First-principles data

## gaseous ZrCl4(NH3), name: amminetetrachlorozirconium
binary-encounter-Bethe (BEB) theory on G0W0 levels//ωB97X-D3(BJ) results
remark: not checked against measurements
peak electron-impact TICS: 21.2 Å²
peak position of the electron-impact ionization cross section: 70 eV

## clean TiN(100) surface, surface N atom (bonded to 5 Ti, and to W of the adsorbate; level with the adsorbate-free surface's top heavy atom) beside the adsorbed product of the step W(NtBu)2(NMe2)2 → W(NtBu)2(NMe2)* + NMe2*, coverage 0.86 per nm²
PBEsol ΔSCF on r2SCAN+rVV10 geometries results
remark: its lab check passed, but had no case like this; the product may have lower forms
N 1s binding energy (referenced to the Fermi level, calibrated to one measured line): 397.92 eV
EB(N 1s) − EB(substrate N 1s): 0.49 eV

## gas-phase ligand exchange Ru(Me-amd)2(CO)2 + BCl3 → Ru(Me-amd)Cl(CO)2 + BCl2N(C(CH3)(NCH3))(CH3), Me-amd: N,N'-dimethylacetamidinate
PW6B95-D3(BJ)//ωB97X-D3(BJ) results
remark: not checked against measurements
298 K enthalpy of the transition structure for elementary step 1 of 2 on the singlet PES relative to infinitely separated reactants: -61.4 kJ mol⁻¹

## amorphous In-Zn oxide (In:Zn = 1:2), Zn atom (bonded to 4 O; 2.37 Å from the defect) at interstitial H (charge +1; as a hydroxyl; nearest metals Zn at 2.4 Å, Zn at 2.4 Å, Zn at 2.5 Å, Zn at 2.6 Å and In at 2.6 Å)
HSE06 on r2SCAN geometries results
remark: such values missed their lab check; a learned potential made the glass
⁶⁷Zn NQCC (C_Q): 14.5 MHz

## Be-doped AlAs (F-43m, 6.8×10²⁰ cm⁻³, 3.12% of Al sites substituted), periodic array of neutral dopants, at the undoped r2SCAN lattice, no spin-orbit coupling
r2SCAN results
remark: not checked against measurements
depth of the Fermi level below the VBM: 0.142 eV
E_CBM − EF: 1.933 eV

## Si0.5Ge0.5(100)(2×1) with two H per dimer (one on each atom), etch step (*Si)Ge(OH)3 + H2O(g) + H2O(g) → *SiH + Ge(OH)4(g) + H2O(g) (H2O breaking the last Ge-Si back bond, with a second H2O as the proton's relay; once the site has reacted with 2 H2O), at the Ge that starts bonded to O at 1.78, O at 1.79, O at 1.80 and Si at 2.39 Å, whose 2.39 Å bond breaks, 1.22 nm² cell
r2SCAN+rVV10 results
remark: may include the relief of strain in an etched pit; one random arrangement of the alloy
change in supercell dipole along the outward surface normal, from the pre-reaction surface to the post-reaction surface free of gaseous products: -0.04 e Å

## isolated Co adatom on Al(111) under 3% biaxial compressive strain
r2SCAN+rVV10 results
remark: this method missed its lab check on metal adatoms; functionals disagree on its spin; one such structure, met by chance
adsorption energy from the free atom, once it has entered or rearranged the surface: -4.756 eV

## a-Ga-Zn-O (cation ratio Ga:Zn = 5:1), O atom (bonded to 3 Ga; 3.90 Å from the defect) at an O vacancy (charge 0; the missing O was bonded to 3 Ga; nearest metals Ga at 1.6 Å, Ga at 1.7 Å, Ga at 2.3 Å, Ga at 3.2 Å and Ga at 3.3 Å)
r2SCAN results
remark: such values missed their lab check; a learned potential made the glass; includes a lasting rearrangement of the glass
¹⁷O quadrupole coupling constant (C_Q): 5.87 MHz
quadrupole asymmetry parameter η: 0.02

## monoclinic HfO2 (space group P21/c), La on Hf's site next to Zr on Hf's site, net spin 2 μB at charge +1 and 1 μB at charge 0
HSE06 results
remark: from an extrapolated curve; such values missed their lab check
structural relaxation energy of the q = +1 state from the atomic positions of the q = 0 state: 1.13 eV
HR factor, q = +1, starting at the q = 0 geometry: 29

## polar orthorhombic (Pca21) ZrO2 with uncompensated vacancies on 1.56% of the O sites, clamped to the polar phase's (111) plane at 0% biaxial strain, in its own lowest orientation, Zr32O63 cell
PBEsol results
remark: not checked against measurements
relative energy with respect to the ferroelectric Pca2_1 film: 0.0 meV per formula unit

## Ti(CH3CH(CH3)O)3 adsorbed on Si/Ti-terminated C54-TiSi2(131) (axes a < b < c)
RPBE//rev-vdW-DF2 results
remark: the same calculation in rev-vdW-DF2 missed its lab check
E_form using solid Ti and CH4, H2O and H2 gases as references: 2.59 eV

## initial complex formed between SiH2I2 and SiHCl in the gas phase en route to the insertion product SiH2ClSiHI2, singlet
ωB97X-D3(BJ) results
S − ΣS(free reactants) at 298 K, 1 bar: -153.0 J/(mol K)
bond length d_I–Si of the additional bond between the two reacting species: 2.82 Å
bond order (Mayer) of the additional I···Si bonding interaction between the reactants: 0.48
net charge of the first reactant fragment from Hirshfeld population analysis: 0.21 e